Computed values

- rutile-structured GeO2 (110) surface without adsorbates, etch step *GeF + HF(g) → *GeF-F + H (on 1 O) (HF splitting its H-F bond; once the site has reacted with 1 HF), in-plane cell area of 1.07 nm²: r2SCAN+rVV10 (remark: other bonds change too; sensitive to the slab's thickness) Ge-F distance at the transition state (a bond that the reaction forms) 2.32 Å, scissile F–H bond length in the transition structure 1.03 Å